{"formula": "rutile tin dioxide", "case": "point defect Cr_Sn, charge -1, spin 3/2, about D2h symmetry, nucleus: Sn with 6 O at 2.04 to 2.09 Å, 3.68 Å from the atom with the most spin, mean of 4 alike", "xc": "hybrid DFT (HSE06)", "remark": "the isotropic part lacks core polarization", "A(¹¹⁹Sn) principal value (smallest in magnitude) [MHz]": -17.6, "A(¹¹⁹Sn) principal value (middle in magnitude) [MHz]": -18.0, "largest-magnitude ¹¹⁹Sn A-tensor principal component [MHz]": -21.0}